Simulation summary

Q: What does r2SCAN+SOC give for the (10-10) surface of ScPd2Sn (P63/mmc) (11.6 Å film) (remark: doubtful)?
A: The density of states within about 0.2 eV of the Fermi level is 0.492 states/eV per atom.

Q: What does HLE17 give for the (110) MoPAs surface (C2/m) (5.9 Å film)?
A: The density of states within about 0.2 eV of the Fermi level is 0.571 states/eV per atom.

Task: estimate the PBEsol result for WPt2Ni (I4/mmm).
Answer: density of states within about 0.2 eV of the Fermi level 0.688 states/eV per atom, mean Fermi velocity 3.489 10⁵ m/s, shear modulus (Hill average) 129.4 GPa, Young's modulus (Hill average) 340.5 GPa, elastic constant C11 403.4 GPa and elastic constant C12 266.3 GPa

Q: What does AM05 give for Cs2RbNbOF5 (I4mm) (remark: doubtful: the average over energy may be far from the value at the Fermi level itself, and can even change the other way)?
A: The density of states within about 0.2 eV of the Fermi level is 0.548 states/eV per atom.

Q: What does LDA give for a 2D sheet of Hf₃TaSe₄Te₄ (Cm) (1 layer)?
A: The density of states within about 0.2 eV of the Fermi level is 0.414 states/eV per atom.

Task: estimate the MGGAC result for a sheet of ZrTi2SnSe8 (C2/m) (1 layer).
Answer: density of states within about 0.2 eV of the Fermi level 0.067 states/eV per atom

Q: What does HSEsol give for Y₂Rh₂Zn (C2/c)?
A: The density of states within about 0.2 eV of the Fermi level is 0.407 states/eV per atom.

Q: What does PBEsol give for the (112̄0) Ir₂Cu₃Al₃ surface (P3m1) (4.2 Å film)?
A: The density of states within about 0.2 eV of the Fermi level is 0.516 states/eV per atom.

Q: What does LDA give for the (010) Sc₂CoSi₂ surface (C2/m) (5.9 Å film)?
A: The density of states within about 0.2 eV of the Fermi level is 0.978 states/eV per atom.

Task: estimate the HSE06 result for ScCoC₂ (P4/nmm).
Answer: density of states within about 0.2 eV of the Fermi level 0.091 states/eV per atom

Task: estimate the r2SCAN result for the (100) GdNiO₃ surface (Pnma) (10.9 Å film).
Answer: density of states within about 0.2 eV of the Fermi level 0.124 states/eV per atom, spin polarisation near the Fermi level 99.00 % and largest spin moment on one atom 6.929 μB

Q: What does HSEsol give for the (101) Y₅PtZn₄ surface (P4/mmm) (10.4 Å film)?
A: The density of states within about 0.2 eV of the Fermi level is 0.660 states/eV per atom.

Q: What does r2SCAN+D3(BJ) give for Ta₂Ru (P4/mmm)?
A: The density of states within about 0.2 eV of the Fermi level is 0.748 states/eV per atom.

Q: What does r2SCAN+SOC give for Y₂PtTe (R3̄m)?
A: The density of states within about 0.2 eV of the Fermi level is 0.493 states/eV per atom and the mean Fermi velocity is 2.876 10⁵ m/s.

Q: What does r2SCAN give for the (110) surface of Co4Ni (I4/m) (3.9 Å film)?
A: The density of states within about 0.2 eV of the Fermi level is 0.788 states/eV per atom, the spin polarisation near the Fermi level is -66.27 % and the largest spin moment on one atom is 2.091 μB.

Q: What does MGGAC give for a thin (001)-oriented layer of YAl (about 11 Å thick, with Si for the outermost Al)?
A: The density of states within about 0.2 eV of the Fermi level is 0.750 states/eV per atom.

Task: estimate the r2SCAN result for the (110) surface of Co2Pt (I4/mmm) (7.4 Å film).
Answer: density of states within about 0.2 eV of the Fermi level 0.887 states/eV per atom, spin polarisation near the Fermi level -60.15 % and largest spin moment on one atom 2.161 μB

Q: What does BEEF-vdW give for Mn₄RhCo₃ (I4/mmm)?
A: The density of states within about 0.2 eV of the Fermi level is 0.778 states/eV per atom, the spin polarisation near the Fermi level is 77.20 % and the largest spin moment on one atom is 3.016 μB.

Q: What does r2SCAN+SOC give for the (11-20) surface of LaFe2Si (R3m) (5.9 Å film)?
A: The density of states within about 0.2 eV of the Fermi level is 0.728 states/eV per atom, the largest spin moment on one atom is 2.557 μB and the largest orbital moment on one atom, in size is 0.061 μB.

Q: What does HSE06 give for the (110) surface of SnCoGe (F-43m) (6.2 Å film)?
A: The density of states within about 0.2 eV of the Fermi level is 0.416 states/eV per atom.

Task: estimate the PBEsol result for a (110) film of MnCoPtGa (about 8 Å thick, with Fe for the outermost Co).
Answer: density of states within about 0.2 eV of the Fermi level 0.834 states/eV per atom, spin polarisation near the Fermi level -36.28 % and largest spin moment on one atom 3.658 μB

Task: estimate the BEEF-vdW result for the (11-20) surface of Co5Cu2 (R-3m) (6.2 Å film).
Answer: density of states within about 0.2 eV of the Fermi level 1.004 states/eV per atom, spin polarisation near the Fermi level -70.25 % and largest spin moment on one atom 1.854 μB

Task: estimate the AM05 result for the (112̄0) BaMg₂Au surface (R3m) (4.8 Å film).
Answer: density of states within about 0.2 eV of the Fermi level 0.580 states/eV per atom

Task: estimate the PBEsol result for the (111) Sc₆Ga₂N surface (Fm3̄m) (5.0 Å film).
Answer: density of states within about 0.2 eV of the Fermi level 1.315 states/eV per atom

Task: estimate the vdW-DF2 result for a (110) film of Hf5RuRh4 (about 9 Å thick).
Answer: density of states within about 0.2 eV of the Fermi level 0.629 states/eV per atom

Task: estimate the r2SCAN result for a (100) film of LaAuInGa2 (about 9 Å thick ({100} on the underlying tetragonal axes), with Al for the outermost Ga).
Answer: density of states within about 0.2 eV of the Fermi level 0.614 states/eV per atom

Task: estimate the r2SCAN result for the (001) surface of Sr2TcO4 (I4/mmm) (6.4 Å film).
Answer: density of states within about 0.2 eV of the Fermi level 0.343 states/eV per atom

Q: What does r2SCAN give for the (100) ScMo₅ surface (C2/m) (4.8 Å film)?
A: The density of states within about 0.2 eV of the Fermi level is 0.964 states/eV per atom.

Q: What does optPBE-vdW give for the (001) NbMo surface (Fd3̄m) (12.8 Å film)?
A: The density of states within about 0.2 eV of the Fermi level is 1.027 states/eV per atom.

Task: estimate the r2SCAN+rVV10 result for B27-TiB.
Answer: density of states within about 0.2 eV of the Fermi level 0.459 states/eV per atom

Task: estimate the r2SCAN result for the (110) V₃Mo₂Rh surface (P4/mmm) (8.6 Å film).
Answer: density of states within about 0.2 eV of the Fermi level 1.076 states/eV per atom

Q: What does HSE06 give for a thin (001)-oriented layer of ScTiIr (about 8 Å thick (on the ordered crystal's own axes))?
A: The density of states within about 0.2 eV of the Fermi level is 0.636 states/eV per atom.